Computed values

## SiHCl₃(ads) on Si-terminated t-MoSi₂(112) (I precoverage = 5.6 nm⁻²), 1.24 nm² cell
rev-vdW-DF2 results
remark: the surface itself rearranges; the search may have missed a lower arrangement of the layer
longest Cl-Si bond length within the adsorbate: 2.05 Å
Si-H bond length within the adsorbate: 1.48 Å

## SiCl4 adsorbed on Ni-terminated δ-Ni2Si(100) (axes b < a < c) precovered with 13.4 Si per nm², 1.05 nm² cell
rev-vdW-DF2 results
longest Cl-Si bond length within the adsorbate: 2.04 Å